1. aqueous-phase [Mo(C$_6$H$_4$O$_2$)(H$_2$O)$_4$]+, octahedral, quartet, ligand bound by 2 phenolic O; ligand, in any protonation state: catecholate: B3LYP-D4/C-PCM with no outer waters (remark: a structure keeps a stray imaginary mode) bond length from Mo to the ligand's phenolic O 2.034 Å, shortest bond length from Mo to water 2.175 Å, longest bond length from Mo to water 2.219 Å